* thermal ALD of CoSi on Co/Si-terminated CoSi(100) using Co(acac)2 followed by SiH3N(CH3)2, doses: 10 Pa for 2 s then 100 Pa for 10 s, with 5 s purges, acac: acetylacetonate: a mean-field microkinetic model on optB88-vdW//rev-vdW-DF2 (worse than guessing on published processes) (remark: this model missed its lab check; growth from the precursor alone may be false; the model has no sink for the precursor's carbon, so any that stays limits growth; no growth of CoSi, with solid SiO2 favoured; that may be false, as this functional puts deposition too far uphill) net Co growth per cycle (300 °C) 0.015 atoms/nm², net Si growth per cycle (300 °C) 0.029 atoms/nm²
* thermal-mode ALD of CoSi2, step 1 CoCl2, step 2 SiH4, on the CoSi2(110) growth surface with both Co and Si in the terminating layer, doses: 10 Pa for 2 s then 100 Pa for 10 s, with 5 s purges: a mean-field microkinetic model on r²SCAN+rVV10//rev-vdW-DF2 (worse than guessing on published processes) (remark: this model missed its lab check; growth may be false or begin too cold, as the functionals may put it too far downhill; growth from the precursor alone may be false; self-limited growth; the amount may depend on the film's assumed reach) net Co growth per cycle (100 °C) 15 atoms/nm², net Si growth per cycle (100 °C) 30 atoms/nm², net Co growth per cycle (200 °C) 21 atoms/nm², net Si growth per cycle (200 °C) 42 atoms/nm²